Simulation summary

[MACE-MPA-0 (machine-learned potential)] Ta4Co3 (space group P6/mmm): bulk modulus K = 217 GPa
[PET-MAD-S 1.6 (machine-learned potential)] In3BAl2Sb6 (space group Pmm2, #25): θD from elastic constants = 233.0 K